Computed values

Crystal	Symmetry	Case	Theory	Remark	Result
PbSc3Te6 (01-18) surface	R-3, no. 148	-	r2SCAN meta-GGA	-	work function Φ 5.19 eV
RbNaNb2Se4	P-3m1, no. 164	start: r²SCAN, carriers: electrons	G₀W₀@r2SCAN, with spin-orbit coupling where it matters, at 300 K	-	n-type DOS effective mass m_d* at the G₀W₀ level 3.71 m0
La2Y	P63/mmc, no. 194	-	anisotropic Eliashberg theory in PBEsol	-	anisotropic Eliashberg T_c 9.7 K
GaN3	I4/mcm, no. 140	-	HSE06 hybrid DFT	-	enthalpy of formation 0.65 eV per atom
TaNb6Cd7	Amm2, no. 38	-	r2SCAN meta-GGA	-	density ρ 9.09 g/cm^3; decomposition energy ΔE_d (compound minus competing phases) 44 meV per atom; cohesive energy E_c 3.82 eV per atom; D(E_F) 0.84 per eV per atom
Zn3NF3	Pm-3m, no. 221	temperature: 300	r2SCAN meta-GGA	-	largest eigenvalue of κ_lat (r2SCAN, phonon BTE, T = 300 K) 5.74 W/m·K; isotopically pure average lattice thermal conductivity at 300 K (r2SCAN, BTE) 5.79 W/m·K; τ_4ph⁻¹/τ_tot⁻¹ for heat-carrying modes (r2SCAN-BTE, T = 300 K) 17.0 %; phonon mean free path at which the normalized cumulative κ_L reaches 0.5 (BTE with r2SCAN, T = 300 K) 18.9 nm; lattice thermal conductivity κ_a at 300 K from r2SCAN BTE calculations 5.74 W/m·K; r2SCAN lattice thermal conductivity κ_L in the b direction at 300 K from the phonon Boltzmann equation 5.74 W/m·K
In3GaSe3	Pnnm	-	HSE06 hybrid DFT	-	calculated direct band gap 0.95 eV; calculated SOC-corrected band gap 0.94 eV
half-Heusler ZrRuTe	-	temperature: 300	HSE06 hybrid DFT	-	κ_L,c (300 K, BTE, HSE06) 21.41 W/m·K
CaCuSF	P4/nmm, no. 129	-	HSE06 hybrid DFT	-	calculated E_gap 2.91 eV
TlCuZrSe3	Cmcm	temperature: 900, bands: hse06, carriers: holes, doping: 19	AMSET without the carriers' screening of phonons (r2SCAN's bands fitted to HSE06's, with spin-orbit coupling)	-	Seebeck coefficient calculated with AMSET at 900 K and a hole concentration of 10¹⁹ cm⁻³ 422 uV/K; p-type PF_max (AMSET, 900 K) 6.4 μW/(cm K²); doping-optimised p-type AMSET power factor along the most favourable axis at 900 K 10.4 μW/(cm K²); thermoelectric power factor (PF) anisotropy ratio, best/worst axis, with hole doping optimized for the best axis (AMSET, T = 900 K) 8.9; maximum p-type thermoelectric figure of merit at 900 K (assumed κ_L) 0.42
LiMg5B10C2	Amm2, no. 38	spin-orbit: if heavy	r2SCAN meta-GGA	-	Allen-Dynes logarithmic average frequency ω_ln (r2SCAN, any SOC correction included) 67.4 meV; clean-limit London penetration depth (r2SCAN, with any spin-orbit correction) 46 nm; coherence length ξ of the defect-free superconductor from r2SCAN, with any correction for spin-orbit interaction 659 nm; superconducting gap variation across the Fermi surface (r2SCAN, SOC-corrected where applicable) 172 %; λ⟨ω²⟩ (r2SCAN, with any SOC correction) 2320 meV²
Ir6Ga2B	Fm-3m	-	r2SCAN+rVV10	-	net magnetic moment μ 0.00 μB/atom
DyLu3Hg4	Im-3m, no. 229	-	DFT (PBEsol)	-	bulk modulus B_0 80 GPa
Zn2AuGaTe4 (0 0 1) surface	I-42m, no. 121	-	r2SCAN+rVV10	-	surface energy per unit area 0.50 J m⁻²
Mg2Zn3Ga	P63/mmc, no. 194	-	r2SCAN meta-GGA	-	Allen-Dynes logarithmic average frequency ω_ln calculated with the r2SCAN functional 13.8 meV; London magnetic penetration depth of the defect-free crystal from r2SCAN 40 nm; r2SCAN superconducting coherence length in the clean limit 4958 nm; electron–phonon coupling constant times mean square phonon energy in r2SCAN 118 meV²
Rb4LiSn8TeBr3Cl16	P1, no. 1	-	HSEsol	without LO-TO splitting	highest-frequency Γ mode without LO–TO splitting 404 cm⁻¹